Task: estimate the DD-r2SCANH with spin-orbit coupling result for Ba6Sr20MgO26 in I4mm.
Answer: calculated band gap E$_{g}$ 2.37 eV